Computed values

When AgAlCd₂Te₄ (I4̄2m) is calculated with DFT (PBEsol), the ΘD (elastic) is 175.0 K.
We ran DFT (PBEsol) on BeHgMg₂Te₄ (R3m) and found that its ΘD (elastic) is 174.9 K.
When ordered Sc₀.₂₅In₀.₅Al₀.₂₅N (R3̄m) is calculated with DFT (PBEsol), the ΘD (elastic) is 620.8 K.
When In3BP4 (P-4m2) is calculated with DFT (PBEsol), the ΘD (elastic) is 336.5 K.
We ran DFT (PBEsol) on GaIr₂Ta (P4/mmm) and found that its ΘD (elastic) is 357.6 K.
When TiIrRhIn (I-4m2) is calculated with hybrid DFT (HSE06), the ΘD (elastic) is 384.0 K.
We ran DFT (PBEsol) on C₄Si₃Ti (Amm2) and found that its ΘD (elastic) is 859.5 K.
When PbGe2Si3N8 (R-3m) is calculated with DFT (LDA), the ΘD (elastic) is 807.5 K.
We ran DFT (PBEsol) on Al₄AsNP₂ (P4̄m2) and found that its ΘD (elastic) is 511.7 K.
We ran PET-OMAD-S (machine-learned potential) on InAlBAs3 (Pmn21) and found that its ΘD (elastic) is 338.6 K.
We ran DFT (PBEsol) on Ir₂RhTa (P4/mmm) and found that its ΘD (elastic) is 446.1 K.
We ran DFT (PBEsol) on AsLiO₄Zn (I4̄) and found that its ΘD (elastic) is 338.9 K.